Calculations on an O atom (bonded to C and Al) of intact adsorbed Al(OiPr)3 on (101)-oriented α-cristobalite SiO2 with a single-silanol surface concentration of 4.9 × 10¹⁴ cm⁻² (θ = 0.61 nm⁻²) with PBEsol ΔSCF on r2SCAN+rVV10 geometries (remark: its lab check passed, but had no case like this) yield a BE(O 1s) relative to E_vac of the surface prior to adsorption (single-line experimental calibration) of 536.38 eV and a XPS chemical shift of O 1s from the substrate component of -1.56 eV.